DFT results

With transition-state theory on optB88-vdW//r2SCAN+rVV10, we obtain for the reaction Ru(tmm)(CO)3 → Ru(tmm)(CO)2* + CO (Ru(tmm)(CO)3 = tricarbonyl(trimethylenemethane)ruthenium) on amorphous HfO2 bearing 6.7 fluorine atoms per square nanometer (A = 1.19 nm², P = 10 Pa) (remark: r2SCAN+rVV10 missed its lab check on sticking probabilities; one patch of a glass that a learned potential made; the slab has a lower form) a log₁₀ of the net reaction rate per surface site (s⁻¹) at 150 °C, side reactions ignored of -8.6, a log₁₀ of the net reaction rate per surface site (s⁻¹) at 250 °C, side reactions ignored of -7.2, a log₁₀ of the net reaction rate per surface site (s⁻¹) at 350 °C, side reactions ignored of -6.2 and a log₁₀ of the net reaction rate per surface site (s⁻¹) at 450 °C, side reactions ignored of -5.4.